| crystal | space group | theory | formation enthalpy [eV atom⁻¹] |
|---|---|---|---|
| NaYbP2S6 | P-1 | r²SCAN+rVV10, corrected for spin-orbit coupling | -1.00 |